Calculated properties

- H⁺ fragment ion production via e⁻ + RuH(PF$_{3}$)$_{2}$ → Ru(PF$_{3}$)$_{2}$ + H⁺ + 2e⁻ in the gas phase: r²SCAN-D4//ωB97X-D3(BJ) (remark: not checked against measurements; a ground state's spin is unsure) thermodynamic threshold energy at 0 K 16.44 eV
- dissociative ionization of gaseous NI by electron impact to form N⁺ + I + 2 e⁻: ωB97M-V//ωB97X-D3(BJ) (remark: not checked against measurements) thermodynamic threshold energy at 0 K 16.08 eV
- dissociative electron ionisation of an isolated InH$_{2}$Br molecule into InHBr⁺, atomic hydrogen and 2 outgoing electrons: B2GP-PLYP-D3(BJ)//ωB97X-D3(BJ) (remark: not checked against measurements) thermodynamic threshold energy at 0 K 10.03 eV
- dissociative electron ionisation of an isolated TaI$_{2}$ molecule into TaI⁺, atomic iodine and 2 outgoing electrons: ωB97M-V//ωB97X-D3(BJ) (remark: not checked against measurements; includes a large, rough spin-orbit shift; a ground state's spin is unsure) thermodynamic threshold energy at 0 K 10.80 eV
- gas-phase dissociative ionization e⁻ + InMe3(SMe2) → InMe3 + Me2S⁺ + 2 e⁻: r²SCAN-D4//ωB97X-D3(BJ) (remark: not checked against measurements) thermodynamic threshold energy at 0 K 8.96 eV
- gas-phase ion-pair formation e⁻ + dmbd → CH3C(CH2)C(CH2)2⁺ + H⁻ + e⁻, parent molecule: 2,3-dimethyl-1,3-butadiene: PBE0-D3(BJ)//ωB97X-D3(BJ) (remark: not checked against measurements) thermodynamic threshold energy at 0 K 10.94 eV
- gas-phase ion-pair formation e⁻ + NHiPr → MeCH=NH⁺ + CH3⁻ + e⁻, parent molecule: isopropylaminyl radical: ωB97M-V//ωB97X-D3(BJ) (remark: not checked against measurements) thermodynamic threshold energy at 0 K 10.04 eV
- gas-phase dissociative electron attachment e⁻ + MgEtCl → MgCl + C2H5⁻: ωB97M-V//ωB97X-D3(BJ) (remark: not checked against measurements) thermodynamic threshold energy at 0 K 2.73 eV
- the gas-phase dissociative ionization e⁻ + PH2(SiMe3) → PH(SiMe3)⁺ (rearranged) + H + 2 e⁻: r²SCAN-D4//ωB97X-D3(BJ) (remark: not checked against measurements) thermodynamic threshold energy at 0 K 10.55 eV
- gas-phase dissociative electron attachment e⁻ + SnH2Me → SnHMe⁻ + H: ωB97M-V//ωB97X-D3(BJ) (remark: not checked against measurements) thermodynamic threshold energy at 0 K 1.10 eV
- gas-phase dissociative ionization e⁻ + tBuNH2 → NHtBu⁺ (rearranged) + H + 2 e⁻, parent molecule: tert-butylamine: B2GP-PLYP-D3(BJ)//ωB97X-D3(BJ) (remark: this method's mean absolute error is over its lab check's limit) thermodynamic threshold energy at 0 K 9.10 eV
- dissociative electron ionisation of an isolated CF$_{3}$CF$_{2}$CH$_{3}$ molecule into CH$_{3}$CF$_{2}$CF$_{2}$⁺, atomic fluorine and 2 outgoing electrons, parent molecule: 1,1,1,2,2-pentafluoropropane: r²SCAN-D4//ωB97X-D3(BJ) thermodynamic threshold energy at 0 K 13.84 eV